{"formula": "YAl3", "sg": "No. 194", "case": "V_Y-O_i pair", "xc": "RPBE", "remark": "not checked against measurements", "formation energy above that of the most favorable O site, at the Al-rich extreme where the formation energy of a native defect falls to zero [eV]": 0.08, "formation energy above that of the most favorable O site, at the Y-rich extreme where the formation energy of a native defect falls to zero [eV]": 3.15, "formation energy above that of the most favorable O site, for chemical potentials at the middle of their allowed range [eV]": 1.62}
{"formula": "(111) face of TiN with NH filling all positions of the missing next nitrogen layer", "case": "Al atom (bonded to O and 2 C, and to N of the surface) of intact adsorbed AlMe2(OiPr), adsorbed at a surface density of 1.08 × 10¹⁴ per cm²", "xc": "RPBE ΔSCF on r2SCAN+rVV10 geometries", "remark": "its lab check passed, but had no case like this; an idealized termination; its calibration, in a metal, may not carry over; the hole is probably overscreened in this small cell", "Al 2p3/2 BE (vs. E_F, one-point calibration to experiment) [eV]": 73.07}
{"formula": "gas-phase dissociation PtHMe(cod)⁻ → PtMe(cod)⁻ (rearranged) + H", "case": "cod: 1,5-cyclooctadiene", "xc": "ωB97M-V//ωB97X-D3(BJ)", "remark": "not checked against measurements; the ion is at best metastable; a dipole-bound anion wouldn't show in this basis", "0 K dissociation energy [eV]": 2.19}
{"formula": "substitutional Si on a Mo site at the tetragonal MoSi2(110)/bcc Ta(110) coincidence interface", "case": "1.06 nm² per antisite atom, 3:7 coincidence of surface unit cells, 24.7° in-plane rotation, strain in Ta of 1.4% and -3.1%", "xc": "r2SCAN", "remark": "not checked against measurements; an idealized interface, with no sites tried inside the Ta", "energy change on moving the solute from a substitutional site in bulk MoSi2 to the most stable segregation site [eV]": -3.04}
{"formula": "am-SiO2 with a surface F concentration of 4.1 at./nm²", "case": "surface O atom (bonded to Si, and to Mo of the adsorbate; 0.4 Å below the adsorbate-free surface's top heavy atom) beside reacted Mo(NMe2)4 (inserted into a surface Si-O bond), adsorbed at a surface density of 0.69 × 10¹⁴ per cm²", "xc": "PBEsol ΔSCF on r2SCAN+rVV10 geometries", "remark": "its lab check passed, but had no case like this; one small patch, and a learned potential made the glass; the surface is metastable, as it has a lower form; other products may be lower", "binding energy E_b of the oxygen 1s level with respect to the vacuum level of the surface without adsorbates (calibrated to one measured line) [eV]": 535.85, "XPS chemical shift of O 1s from the substrate component [eV]": -2.93}
{"formula": "(-111) surface of monoclinic HfO2, hydroxylated with 2.3 terminal and 2.3 bridging OH per nm²", "case": "reaction O-H* + SnCl4 → O-SnCl3* + HCl (first ligand exchange), lateral cell size 1.31 nm²", "xc": "r2SCAN+rVV10", "μ_after − μ_before for the surface in this step (per cell, outward component, without any gaseous product) [e Å]": -0.44}
{"formula": "elementary step Si3H8* → SiH3SiHSiH3* + H* on CoSi(100) (Co/Si termination) precovered with 1.9 ethylcyclopentadienyl (EtCp) per nm²", "case": "lateral cell area: 1.56 nm²", "xc": "RPBE//rev-vdW-DF2", "remark": "the barrier may be too high, as the path starts above the reactants' lowest state", "activation barrier for the back reaction starting from separately adsorbed products [eV]": 0.89, "transition-state energy relative to the gas-phase reactant [eV]": -0.65}
{"formula": "CO2 adsorbed on CsCl-type RuSi(110), Ru/Si termination, O precoverage 12.3 nm⁻²", "case": "lateral cell area: 0.97 nm²", "xc": "RPBE//rev-vdW-DF2", "remark": "the same calculation in rev-vdW-DF2 missed its lab check on clean surfaces; the surface itself rearranges; the layer has a lower arrangement that the search missed; the search may have missed a lower arrangement of the layer; may include a further rebuilding of the surface", "adsorption energy, with more negative values meaning stronger binding [eV]": 0.09, "change in adsorption energy relative to the clean surface (positive = weaker binding) [eV]": 0.00}